Calculated properties

| Formula | Symmetry | System | Theory | Remark | Temperature at which the structure becomes fully disordered in a cluster expansion trained on machine-learning potential energies [K] |
|---|---|---|---|---|---|
| Eu2Sr2Sb2O | I4/mmm | pair: Eu Sr | PET-OMATPES, in a cluster expansion on structures that the potential relaxed and DFT didn't | or higher | 4000 |
| ZnPt2Ca2 | Immm | pair: Pt Zn | PET-MAD, in a cluster expansion on structures that the potential relaxed and DFT didn't | or higher | 4000 |
| Rh2MnSe4 | Fd-3m | pair: Mn Rh | PET-OMATPES, in a cluster expansion on structures that the potential relaxed and DFT didn't | or higher | 4000 |